Au3Pt12V (space group P4/mmm), neutral Pt vacancy (site 1 of 5), 32-atom simulation cell by DFT (PBEsol) => density of states within about 0.4 eV of the Fermi energy 1.060 states/eV per atom
half-Heusler PtTmSb, Zr atom occupying a Tm lattice site, 1 in every 8 substituted by DFT (PBEsol) => density of states within about 0.4 eV of the Fermi energy 2.133 states/eV per atom, spin polarization P close to the Fermi level -85.55 %, total magnetic moment per cell 11 μ_B, largest on-site spin moment 1.506 μ_B
ordered ReO3-type ZrFeF6, neutral Zr vacancy, 32-atom simulation cell by DFT (PBEsol) => density of states within about 0.4 eV of the Fermi energy 0.373 states/eV per atom, spin polarization P close to the Fermi level -31.67 %, total magnetic moment per cell 18.34 μ_B, largest on-site spin moment 3.823 μ_B
W4NbZr (space group F-43m), Fe atom occupying a W lattice site, 1 in every 16 substituted by DFT (LDA) => density of states within about 0.4 eV of the Fermi energy 0.768 states/eV per atom
Ru (space group R-3m) by DFT (r2SCAN) => density of states within about 0.4 eV of the Fermi energy 0.861 states/eV per atom
AuCuSn2 (space group P-3m1), neutral Au vacancy (next to 2 Au and 6 Sn), 36-atom cell by DFT (PBEsol) => density of states within about 0.4 eV of the Fermi energy 0.354 states/eV per atom
B2 ZnSc (space group Pm-3m), Ga atom occupying a Zn lattice site, 1 in every 16 substituted by DFT (r2SCAN) => density of states within about 0.4 eV of the Fermi energy 0.726 states/eV per atom
Al4Cu2NiRh (space group C2), Pt atom occupying a Ni lattice site, 1 in every 4 substituted by DFT (PBEsol) => density of states within about 0.4 eV of the Fermi energy 0.313 states/eV per atom
Sc4AsSb3 (space group Cmmm), Se substituting for Sb (site 2 of 2), 1 in 12 by hybrid DFT (HSE06) => density of states within about 0.4 eV of the Fermi energy 0.146 states/eV per atom
InScSe2 (space group R3m), P atom occupying a Se lattice site (site 2 of 2), 1 in every 14 substituted by DFT (PBEsol) => density of states within about 0.4 eV of the Fermi energy 0.139 states/eV per atom
La2CrAl3 (space group P63/mmc), W substituting for Cr, 1 in 6 by WC => density of states within about 0.4 eV of the Fermi energy 0.731 states/eV per atom, spin polarization P close to the Fermi level -4.22 %, total magnetic moment per cell 14.64 μ_B, largest on-site spin moment 3.596 μ_B
Sn3Pt12Ti (space group P4/mmm), Zn atom occupying a Sn lattice site (site 1 of 2), 1 in every 6 substituted by DFT (r2SCAN) => density of states within about 0.4 eV of the Fermi energy 0.412 states/eV per atom